crystal, space group, system, functional, remark, result
TiGeTe4, Cmc21, -, r2SCAN+D4, -, calculated band gap 0.36 eV
Ti3VC2Sb2, P3m1, (0001) surface, DFT-r2SCAN, "on the first side of (0001), with the saddle 0.30 eV below the gas", kinetic barrier to dissociative adsorption of NH3 gas with the r2SCAN meta-GGA 0.00 eV
Ti3C2, P-3m1, spin-restricted, DFT-r2SCAN, -, volume per atom 12.1 Å³ per atom
ScZr4N, C2/c, "neutral missing N atom (v_N), N-rich growth conditions", DFT-r2SCAN, -, formation energy 4.03 eV
Y4Te5S, C2/m, -, r2SCAN+rVV10, -, heat of formation -1.69 eV atom⁻¹
CdC2Se2O6F6, R-3, (0001) surface, "HSE06, as a correction to r2SCAN+rVV10", -, HSE06 ionisation potential (IP) 8.13 eV; electron affinity χ of the lowest-energy surface calculated with HSE06 2.65 eV
Ag2CdGeTe2Se2, C2, -, r2SCAN+rVV10, -, mass density 5.91 g/cm3; energy relative to competing phases 33 meV atom⁻¹; cohesive energy 3.00 eV atom⁻¹
Mn3B2, P4/mbm, -, DFT-r2SCAN, -, shear modulus of elasticity 173 GPa; modulus of elasticity in tension 421 GPa
Tm3Pd8Sb4, Fm-3m, -, DFT-r2SCAN, −2.29 eV on another face, ΔE_O* (r2SCAN) -0.16 eV
monoclinic Dy2O3, C2/m, interstitial F, "r2SCAN, against HSE06's band edges", 4f levels left out, donor ionisation energy (EC − ED) 4.52 eV; acceptor energy level EA measured from the top of the valence band 1.04 eV; energy separation between the deepest defect level and the nearest band edge 1.04 eV
Mn15Ni16Ag, Fm-3m, -, DFT-r2SCAN, -, mass density 7.78 g/cm3; energy relative to competing phases 20 meV atom⁻¹; cohesive energy 4.19 eV atom⁻¹; DOS at the Fermi level 0.40 per eV per atom
AlNbO4, I41md, "neutral missing O atom (v_O), O-rich growth conditions", DFT-HSE06, -, formation energy 6.00 eV
Au2O3, Fdd2, neutral missing O atom (v_O), r2SCAN with the RPA's correction, -, formation energy of a neutral O vacancy including the random phase approximation correction 0.96 eV
SnSe2, P21/c, -, DD-RSH-CAM with spin-orbit coupling, -, calculated energy by which the lowest direct gap exceeds the band gap with the DD-RSH-CAM functional 0.00 eV
BiScTe3, R3m, -, DFT-HSE06, -, calculated minimum direct band gap 1.44 eV
sulphotsumoite (Bi3Te2S), -, -, HSE06 with spin-orbit coupling, -, HSE06 band gap including spin-orbit coupling 0.05 eV; valence-band-edge spin splitting calculated with HSE06 0.000 meV; coefficient of the k-linear term in the valence-band-edge spin splitting calculated with HSE06 0.00 eV Å; proportion of Rashba-type spin texture at the VB edge calculated with HSE06 0.00 %; CB-edge spin splitting Δc from HSE06 0.000 meV; linear spin-splitting coefficient at the conduction band minimum (HSE06) 0.00 eV Å
Ni3O4, Cmmm, (201) surface, "HSE06, as a correction to r2SCAN+U+rVV10", -, HSE06 ionisation potential (IP) 7.22 eV; electron affinity χ of the lowest-energy surface calculated with HSE06 5.01 eV
hcp Hf, P63/mmc, "(0001) surface, slab: large", "BEEF-vdW, on RPBE's structures", -, E_ads(H) from BEEF-vdW -0.99 eV; adsorption energy ΔE_ads of OH calculated with the BEEF-vdW functional -2.54 eV; hydrogen adsorption energy minus OH adsorption energy calculated with the BEEF-vdW functional 1.55 eV
Al8BiAs7, F-43m, -, r2SCAN+rVV10, -, shear modulus of elasticity 41 GPa; modulus of elasticity in tension 104 GPa
aragonite-type LaBO3, -, -, DFT-r2SCAN, -, magnetization M 0.00 Bohr magnetons per atom
GaAl2P3, Cc, -, "HSE06 with spin-orbit coupling where it matters, at 300 K", -, valence-band DOS effective mass md* from HSE06 1.26 mₑ
Ba6YCr(BO3)6, R-3, -, DFT-HSE06, -, calculated minimum direct band gap 5.39 eV; mass density 4.96 g/cm3; energy relative to competing phases -15 meV atom⁻¹
LiGa5, P6/mmm, (10-10) surface, r2SCAN+rVV10, perhaps lowered by a distortion, surface energy per unit area 0.30 J m-2
InTaO3, C2/m, -, DFT-HSE06, -, calculated band gap 2.50 eV